Calculated properties

When TbPtC2 (Amm2) (+1% uniaxial strain along [100]) is calculated with GGA-PBEsol, the longest C–neighbour distance in the first coordination sphere is 1.372 Å and the avg. transverse strain ε$_T$ is -0.101 %.

When cubic MnSi (P2$_1$3, cubic) (using the WSi cell parameters) is calculated with PBEsol+DMFT, the theoretical VBM–CBM gap is 0.00 eV.

When orthorhombic MgHg$_2$ZnTe$_4$ (Pmm2, orthorhombic) is calculated with GGA-PBEsol, the theoretical minimum direct band gap is 0.319 eV.

When tetragonal Mo$_3$Au$_2$ (I4/mmm, tetragonal) (using the Nb$_3$Au$_2$ cell parameters) is calculated with HISS+SOC, the density of states within about 0.2 eV of the Fermi energy is 0.433 states/eV per atom.

We ran r²SCAN on trigonal Cd$_5$ZnS$_3$Se$_3$ (P3m1, trigonal) (biaxially strained by -2.25% in the (10$\bar{1}$0) plane, cell otherwise fixed) and found that its mean NN distance is 2.498 Å, its shortest Zn–neighbor distance in the first coordination shell is 2.420 Å and its longest Zn–neighbour distance in the first coordination sphere is 2.471 Å.

When LaYNi2Ge4 (Amm2) (+0.75% biaxial strain in the (001) plane) is calculated with r²SCAN, the longest La–neighbour distance in the first coordination sphere is 3.512 Å and the lattice strain Δd/d$_0$ of the (001) planes is -0.721 %.

When trigonal InGaSe$_2$ (P3m1, trigonal) is calculated with DFT-LDA, the theoretical minimum direct band gap is 0.317 eV.

When orthorhombic Ca$_2$HfTi$_3$Ir$_4$ (C222, orthorhombic) (using the Ca$_2$HfZr$_3$Ir$_4$ cell parameters) is calculated with vdW-DF-cx, the density of states within about 0.2 eV of the Fermi energy is 0.884 states/eV per atom.

When tetragonal Sc$_5$PdSi$_4$ (P4/mmm, tetragonal) is calculated with GGA-PBEsol (remark: doubtful: the cell is unstable against strain in DFT), the C11 is 63.44 GPa, the C12 is 170.1 GPa, the C13 is 73.78 GPa, the C33 is 122.0 GPa and the C44 is 9.90 GPa.

When monoclinic CuAl$_6$ (C2/m, monoclinic) (pressure: 5 GPa) is calculated with GGA-PBEsol, the density of states within about 0.2 eV of the Fermi energy is 0.338 states/eV per atom.

We ran rVV10 on orthorhombic Ge$_2$Te (Cmcm, orthorhombic) and found that its density of states within about 0.2 eV of the Fermi energy is 0.165 states/eV per atom.

We ran GGA-PBEsol on rhombohedral CaTlInPbCl$_6$ (R3, rhombohedral) and found that its ΔE$_f$ is -1.43 eV/atom.

We ran SevenNet-l3i5+D3(BJ) (machine-learned potential) on Hf4SnS9Se (P3m1) and found that its mean atomic volume is 22.0 Å³ per atom.

We ran HSE on orthorhombic Sc$_2$Pd$_2$Ge$_3$ (Cmcm, orthorhombic) and found that its density of states within about 0.4 eV of the Fermi energy is 0.369 states/eV per atom.

When Nb3W4Mo (P4/mmm) is calculated with r²SCAN, the density of states within about 0.2 eV of the Fermi energy is 0.462 states/eV per atom.

When tetragonal TiMn$_4$Mo$_5$ (P4/mmm, tetragonal) is calculated with PET-OMat-S (machine-learned potential), the mean atomic volume is 13.9 Å³ per atom.